First-principles data

r2SCAN+U predicts that SrMn3(CO3)4 (R32) has a mass density of 3.59 g/cc. DFT (r2SCAN) gives Sc3Cu4Ga4 (Immm) a mass density of 6.29 g/cc. r2SCAN+rVV10 gives Ca4Ru (Ibam) a mass density of 2.59 g/cc. r2SCAN+rVV10 gives Sr8PdCu2 (C2/m) a mass density of 3.30 g/cc. DFT (r2SCAN) predicts that LiPd2Pb (Fm-3m) has a mass density of 10.7 g/cc. r2SCAN+rVV10 predicts that zinc dicyanamide (ZnC4N6) (Pnma) has a mass density of 1.99 g/cc. DFT (r2SCAN) gives Mg2HfZn6 (Immm) (remark: elastically unstable) a mass density of 6.96 g/cc. Experiment gives CaSi2 (R-3m) a density of 2.5 g/cm³ (298 K). DFT (r2SCAN) predicts that AlB2-type calcium disilicide has a mass density of 2.62 g/cc. DFT (r2SCAN) gives Au5ZnSn (P4/mmm) (remark: elastically unstable) a mass density of 14.8 g/cc. DFT (r2SCAN) predicts that Sr2Ca8Zn (C2/m) has a mass density of 2.01 g/cc. DFT (r2SCAN) predicts that Zr2MoGa2 (P4/mbm) has a mass density of 7.67 g/cc. r2SCAN+rVV10 predicts that (NH4)4P4S8·2H2O (Pbam) has a mass density of 1.65 g/cc. DFT (r2SCAN) gives La2Pd4SnP3 (P-4m2) a mass density of 7.95 g/cc. DFT (r2SCAN) predicts that non-modulated tetragonal Ni2FeGa has a mass density of 8.65 g/cc. DFT (r2SCAN) gives Ag3Mn3VS8 (R-3m) a mass density of 4.84 g/cc. DFT (r2SCAN) predicts that BiGaO3 (Cm) (remark: elastically unstable) has a mass density of 8.33 g/cc. DFT (r2SCAN) predicts that SrS3O9 (P2_1) has a mass density of 2.85 g/cc. r2SCAN+rVV10 gives Cs2P3 (Fmmm) a mass density of 3.40 g/cc. DFT (r2SCAN) predicts that Ca2SnSbO6 (P2_1/m) has a mass density of 5.39 g/cc. DFT (r2SCAN) gives La12Ru3In2 (I4/mmm) a mass density of 6.77 g/cc. DFT (r2SCAN) gives GdCo2In (Pmma) a mass density of 8.79 g/cc. DFT (r2SCAN) predicts that LaAu2F8 (I422) has a mass density of 6.22 g/cc. DFT (r2SCAN) gives La3RuSn (Pm) a mass density of 6.90 g/cc. DFT (r2SCAN) gives RuNb3(PO4)6 (R3) a mass density of 3.31 g/cc.